First-principles data

crystal, space group, system, functional, remark, total energy minus that of the Cm configuration in which 39% of pairs are unlike [meV atom⁻¹]
CdHgTe2, "Cm, monoclinic", "Cm configuration, 56% heteroatomic pairs", HSE06, doubtful: it includes the strain energy of another functional's geometry, 0.812
Ge2SeTe, "Cm, monoclinic", "Cm configuration, 56% heteroatomic pairs", PET-OMat-S (machine-learned potential), -, -1.524